r2SCAN+U+rVV10 gives Cl$_{6}$Co$_{2}$Cs (space group C2/m) an energy above hull of 87 meV/atom and a density of 3.30 g/cm³. r2SCAN+U gives F$_{7}$O$_{5}$V$_{4}$ (space group P1) an energy above hull of 13 meV/atom and a density of 3.48 g/cm³.